DFT results

## GaSe (Pnnm)
hybrid DFT (HSE06) results
calculated bandgap: 2.3 eV
expt.: GaSe (phase not stated): band gap 2.05 eV (298 K)